Simulation summary

Task: estimate the HSE06 result for near-interfacial oxygen vacancy in the Al2SiO5/GaN(0001) system (4.8 Å into the amorphous Al2SiO5 from interface 2, the N face, (000-1), of GaN against Al2SiO5, at a site bonded to 3 Al) (remark: one site in one model; a metastable level; not converged with the cell's size; this method missed its lab check).
Answer: (+1/0) charge transition level above the VBM of GaN 2.98 eV, trap depth below the GaN conduction band edge, +1/0 transition 0.23 eV, thermodynamic charge-state transition energy (+1/0) measured from the valence band top of amorphous Al2SiO5 3.86 eV and E_c − E(+1/0), amorphous Al2SiO5 1.86 eV

Q: What does r2SCAN give for Be [P63/mmc] (in tension along [0001], other stresses relaxed)?
A: The smallest Christoffel matrix eigenvalue ρv² over all directions at 12.5% tensile strain is 30.0 GPa.

Task: estimate the r²SCAN+rVV10 result for the reaction In(NH2)* + F* + NH3(g) → In(NH2)2* + HF(g) at a top In atom (originally bonded to 3 O and 3 F) on fluorinated (111) facet of bixbyite In2O3 carrying 3.4 F per square nanometre (1.78 nm² cell) (remark: not checked against measurements).
Answer: reaction energy of the ligand's uptake 0.84 eV

Q: What does r²SCAN on r²SCAN+rVV10 geometries give for a free-standing (010) film of 6 cation layers cut from polar orthorhombic (Pca21) HfO2 (polar axis c, 2×1 cell, bare, doped with 1 La for Hf and 1 interstitial H per 53 Å² cell, dopants in the second cation layer at the face with the higher vacuum level before doping) (remark: not checked against measurements)?
A: The E_sol vs. La2O3 (hexagonal, consumed), H2O (consumed) and HfO2 (monoclinic, released) is -0.887 eV per La and the change in the vacuum-level step ΔE_vac due to doping (high-E_vac minus low-E_vac surface, labeled before doping) is -0.02 eV.

Task: estimate the PBEsol on HSE06 geometries result for Ge incorporated on the Si sublattice neighboring Mg incorporated on the Si sublattice in beta-Si3N4 (charge -1, spin 1/2, about Cs symmetry, nucleus: Mg with 4 N at 1.92 to 2.00 Å, part of the defect, 2.0 Å from the atom with the most spin) (remark: the isotropic part lacks core polarization).
Answer: ²⁵Mg Fermi contact term a_iso 2.33 MHz and b(²⁵Mg) = (A∥ − a)/2 -0.15 MHz

Q: What does ωB97X-D3(BJ) give for the gas-phase silylation reaction Mo(CH2CHCH2)4 + Si2H6 → Mo(CH2CHCH2)3(SiH3) + SiH3CH2CHCH2?
A: The newly formed Mo–Si bond distance in product 1 is 2.53 Å, the first-product Mayer bond order for the newly created Mo–Si bond is 0.78, the Hirshfeld charge of Mo in the first product is 0.45 e, the d(Si–C) of the new bond in the second product is 1.88 Å, the second-product Mayer bond order for the newly created Si–C bond is 1.03 and the q_Hirshfeld(Si) in product 2 is 0.31 e.

Task: estimate the ωB97M-V/SMD//B3LYP-D4 result for the third transition state in the aqueous cleavage of the Ge-Ge bond of Ge(GeH3)(OH)2-GeH3 (a cluster model of germanium) by HF2⁻ (no further explicit waters, etchant at 1 mol/L, associative path; at this point: 2 H transfers).
Answer: intrinsic atomic orbital (IAO) charge on the Ge center 1.37 e and IAO partial charge of the leaving germanium atom -0.12 e

Q: What does rev-vdW-DF2 on r²SCAN+rVV10 geometries give for the reaction Si-N + H2 → Si-H + H-N of one molecule with one Si-N bond in amorphous-phase Hf2Si2O5N2 (at one 1.68 Å bond picked for a low transition state, with the attacked Si bonded to 2 O and 2 N, and the leaving N to 2 Si and 1 Hf at angles of 121° and 128° to the bond) (remark: barely checked against measurements; a learned potential made the glass; other bonds change too; probably about 0.2 eV too low, to judge by coupled cluster on molecules; the search is unsure in glasses with a metal; includes the molecule's move from another atom, where it may react more easily; the attacked bond doesn't fully break)?
A: The activation energy relative to the molecule's lowest-energy state next to the bond is 1.18 eV.